Simulation summary

HfNbN (Pmn21) by LDA -> calculated energy band gap 0.00 eV
Ag₂SrSiS₄ (No. 23) by PBEsol (remark: without LO-TO splitting) -> highest Γ-point phonon frequency 508 cm-1
BiCa₂K₂As (No. 99) by PBEsol -> ρ_calc 3.399 g cm⁻³, average nearest-neighbor distance ⟨d_NN⟩ 3.151 Å, a 5.193 Å, c-axis lattice parameter 8.014 Å, average Bi-site bond length (4 nearest neighbors) 3.162 Å
SrMg2P2 (P-3m1) by HSE06 -> calculated energy band gap 2.11 eV
Sr₂CN₂F₂ (No. 164) by PBEsol -> softest optical mode frequency at q = 0 (negative if unstable) 70.45 cm-1, mean high-frequency relative permittivity 2.707, direction-averaged n(0) 1.645, double refraction (n_e − n_o) 0.198
Tl2HfCl2Br4 (C2/m) by MS2 (remark: doubtful: it includes the strain energy of another functional's geometry) -> formation energy per atom -1.37 eV/atom
Mg6AuAg (I4/mmm) by PBEsol (remark: without LO-TO splitting) -> highest Γ-point phonon frequency 257 cm-1
GaCo₂Y₃ (No. 123), -2.25% (001) biaxial strain, out-of-plane dimension fixed by r²SCAN -> softest optical mode frequency at q = 0 (negative if unstable) 81.30 cm-1
ZnCaAsF (No. 129) by DD-RSH-CAM -> calculated energy band gap 2.36 eV
CdBa₂Se₂F₂ (No. 115) by r²SCAN (remark: without LO-TO splitting) -> highest Γ-point phonon frequency 282 cm-1
Zr₂LaBaO₅ (No. 123), using the BaLaTi₂O₅ cell parameters by r²SCAN -> average nearest-neighbor distance ⟨d_NN⟩ 2.170 Å, average Zr-site bond length (5 nearest neighbors) 2.018 Å
ordered PtAl₀.₅Ga₀.₅ (No. 123) by PET-OMat-S (machine-learned potential) -> cell volume per atom 15.0 Å^3/atom